DFT results

Within transition-state theory on optB88-vdW//r2SCAN+rVV10, the reaction OH* + OctPO3H2 → C8H18O3P* + H2O (OctPO3H2 = octylphosphonic acid) on amorphous SiO2 surface bearing 4.1 OH groups per nm² (10 Pa gas pressure, 2.90 nm² cell) (remark: r2SCAN+rVV10 missed its lab check on sticking probabilities; one patch of a glass that a learned potential made; the slab has a lower form; with estimated vibrations) is found to have a Arrhenius activation energy of the reaction from the adsorbed state (250 °C) of 1.05 eV, a log10 of the rate constant of the reaction from the adsorbed state in s⁻¹ (250 °C) of 1.6, a log10 of the reverse rate constant in s⁻¹ (250 °C) of 7.0 and a log10 of the reaction probability per collision (250 °C) of -1.0.
Within LAK on r2SCAN geometries, an O atom (bonded to 2 In and 1 Ga; 2.38 Å from the defect) at interstitial H (charge -1; as H on metal; nearest metals In at 1.8 Å, In at 2.0 Å, Ga at 2.8 Å, In at 3.0 Å and In at 3.6 Å) in amorphous In-Ga oxide (In:Ga = 1:2) (remark: such values missed their lab check; a learned potential made the glass; usually not the lowest form at this charge; includes a lasting rearrangement of the glass) is found to have a quadrupole coupling C_Q of ¹⁷O of 6.22 MHz.